Computed values

MnCo2Pd (P3m1) by rMS-RPBEl → density of states within about 0.2 eV of the Fermi level 0.771 states/eV per atom, mean Fermi velocity 3.096 10⁵ m/s, spin polarisation near the Fermi level -54.27 %, largest spin moment on one atom 3.512 μB
NbCo4Ru5 (P4/mmm) by DFT (PBEsol) → density of states within about 0.2 eV of the Fermi level 1.386 states/eV per atom, spin polarisation near the Fermi level -3.23 %, largest spin moment on one atom 0.829 μB
TiMo4 (C2/m) by TM → density of states within about 0.2 eV of the Fermi level 0.619 states/eV per atom
TiCoSi (F-43m) by r2SCAN meta-GGA → density of states within about 0.2 eV of the Fermi level 1.795 states/eV per atom, mean Fermi velocity 1.621 10⁵ m/s
Cr2Fe (Fmmm) by r2SCAN meta-GGA → density of states within about 0.2 eV of the Fermi level 0.680 states/eV per atom, mean Fermi velocity 4.201 10⁵ m/s, spin polarisation near the Fermi level 19.64 %, largest spin moment on one atom 2.482 μB
ZnTaNi2 (P4/mmm) by DFT (PBEsol) → density of states within about 0.2 eV of the Fermi level 0.594 states/eV per atom, mean Fermi velocity 4.275 10⁵ m/s, shear modulus (Hill average) 73.69 GPa, Young's modulus (Hill average) 196.3 GPa, elastic constant C11 270.3 GPa, elastic constant C12 153.1 GPa
Ag4Bi (C2/m) by HSE06 hybrid DFT → density of states within about 0.2 eV of the Fermi level 0.229 states/eV per atom, shear modulus (Hill average) 15.00 GPa, Young's modulus (Hill average) 42.14 GPa, Poisson's ratio (Hill average) 0.405, longitudinal speed of sound in a polycrystal 2.979 km/s, transverse speed of sound in a polycrystal 1.192 km/s
Hf5C4Se (R-3m) by r2SCAN meta-GGA → density of states within about 0.2 eV of the Fermi level 0.400 states/eV per atom
6R-TaSe2, at 3 GPa by r2SCAN+D3(BJ)-ATM → density of states within about 0.2 eV of the Fermi level 0.559 states/eV per atom
CuIn2Bi (R3m), +2.4% biaxial strain in the (0001) plane by HSE06 hybrid DFT → density of states within about 0.2 eV of the Fermi level 0.317 states/eV per atom, mean Fermi velocity 11.62 10⁵ m/s
TaCr4Al3 (P4/mmm) by rVV10 → density of states within about 0.2 eV of the Fermi level 0.691 states/eV per atom, spin polarisation near the Fermi level -7.92 %, largest spin moment on one atom 2.478 μB, magnetocrystalline anisotropy (positive for an easy axis) 0.387 meV/atom, magnetocrystalline anisotropy per volume (positive for an easy axis) 4.322 MJ/m³, orbital moment of the most magnetic element -0.023 μB
YCu2Sn2 (P4/nmm) by AM05 → density of states within about 0.2 eV of the Fermi level 0.316 states/eV per atom
Fe5CoNi (Cm), -4.5% biaxial strain in the (100) plane by WC → density of states within about 0.2 eV of the Fermi level 1.000 states/eV per atom, spin polarisation near the Fermi level -50.43 %, largest spin moment on one atom 2.606 μB
PtCu6 (R-3) by HSE06 hybrid DFT → density of states within about 0.2 eV of the Fermi level 0.241 states/eV per atom, shear modulus (Hill average) 48.80 GPa, Young's modulus (Hill average) 131.6 GPa, elastic constant C11 232.5 GPa, elastic constant C12 115.7 GPa, elastic constant C13 90.40 GPa
PtCu3 (P4/nmm), +2.4% biaxial strain in the (001) plane by r2SCAN meta-GGA → density of states within about 0.2 eV of the Fermi level 0.438 states/eV per atom, mean in-plane stress, positive in tension 1.238 GPa
La2Pd2Au3 (C2/m) by DFT-LDA → density of states within about 0.2 eV of the Fermi level 0.449 states/eV per atom